Calculated properties

Q: What does LDA give for tetragonal CCoMgNi₂ [P4/mmm, tetragonal]?
A: The density of states at the Fermi level is 0.673 states/eV per atom.

Task: estimate the PBEsol result for ZnSnAsSb [R3m] (-1% uniaxial strain along [1-100]).
Answer: average volume per atom 28 Å³ per atom

Task: estimate the LDA result for trigonal Bi₂GeSb₂Te₇ [P3m1, trigonal] (remark: doubtful: the gap is so narrow that the bands may be inverted).
Answer: electron effective mass 0.11 m0

Q: What does rigid-ion Morse (force field) give for orthorhombic Fe₂O₆SrZr [Imm2, orthorhombic] (remark: without LO-TO splitting)?
A: The highest-frequency Γ mode without LO–TO splitting is 833 cm⁻¹.

Task: estimate the HSE06 result for monoclinic Ba₄SbScSe₁₀Y₂ [Cm, monoclinic].
Answer: calculated Eg^dir 1.857 eV

Q: What does r2SCAN+rVV10 give for α-Si₃Ta₅?
A: The density of states N(E) averaged over approximately EF ± 0.4 eV is 0.346 states/eV per atom.

Q: What does MACE-MPA-0 (machine-learned potential) give for monoclinic S₅Se₃Zr₄ [Cm, monoclinic]?
A: The formation enthalpy is -1.4 eV per atom.

Q: What does HSEsol give for trigonal CdGeNSb [P3m1, trigonal]?
A: The calculated energy gap is 0.0 eV.